Simulation summary

Compound; Symmetry; Case; experiment; Functional; Work function [eV]
cubic NbBaO3(211) surface; -; -; -; r2SCAN; 2.55
Ti3Nb2Mo; P21/m; (013) surface; -; r2SCAN; 4.47
L12 Ni3Si(110) surface; -; NM calculation; -; r2SCAN; 4.78
tetragonal PtFe8(101) surface; I4/mmm; -; -; r2SCAN; 3.91
TaFeP; Pnma; (112) surface, no spin; -; r2SCAN; 4.41
Sc3ZnGa2; P-3m1; (0001) surface; -; r2SCAN; 3.90
orthorhombic Co2GdB6(110) surface; Immm; -; -; r2SCAN; 3.53
low-temperature Al11Mn4(103) surface; -; -; -; r2SCAN; 4.16
tetragonal IrMnO4(100) surface; I41md; -; -; r2SCAN; 6.44
tetragonal Mo2ScO6(100) surface; P42/mnm; -; -; r2SCAN; 4.56
tetragonal SnNbHf(001) surface; I4/mmm; -; -; r2SCAN; 3.76
trigonal Ag3SrSb2(01-13) surface; P-3m1; -; -; r2SCAN; 4.68
Fe13Ge2; P-1; (-211) surface; -; PBEsol; 4.91
cubic InVTi2(331) surface; Fm-3m; -; -; r2SCAN; 3.98
cubic CoFe(111) surface; Fd-3m; -; -; r2SCAN; 4.05
rhombohedral Fe5Ge2(10-14) surface; R-3m; -; -; r²SCAN+rVV10; 4.44
orthorhombic Cu4S3Br(230) surface; Pmn21; -; -; r2SCAN; 5.92
tetragonal SnAuCu(001) surface; I4/mmm; -; -; PBEsol; 4.60
Ti5Co; Cmcm; (100) surface, no spin; -; r2SCAN; 3.14
cubic HgIrGd2(110) surface; Fm-3m; -; -; r²SCAN+rVV10; 3.44
tetragonal Ir4Fe3(107) surface; I4/mmm; -; -; r2SCAN; 5.11
rhombohedral SnLiS2(10-14) surface; R-3m; -; -; r²SCAN+rVV10; 4.45
hexagonal Al2Pt3Ca(20-21) surface; P6/mmm; -; -; r2SCAN; 4.06
MnP-type NiGe(210) surface; -; NM calculation; -; r2SCAN; 4.97
orthorhombic Al9Co3Y2(310) surface; Cmcm; NM calculation; -; r2SCAN; 3.42
orthorhombic Ta2HfB4(015) surface; Immm; -; -; r2SCAN; 4.53
tetragonal Ta2Si(312) surface; I4/mcm; -; -; r2SCAN; 4.19
orthorhombic SnLa3Si(201) surface; Cmmm; -; -; r2SCAN; 2.92
orthorhombic Ti2ZrGe(010) surface; Cmcm; -; -; r2SCAN; 2.90
monoclinic Pt2MgSi2(10-1) surface; C2/m; -; -; r2SCAN; 4.29
fcc Pb(111) surface; -; -; work function 4.05 eV (single crystal, (111) face, angle-resolved photoemission); r2SCAN; 3.59
cubic InCoHf2(331) surface; Fm-3m; -; -; r2SCAN; 4.26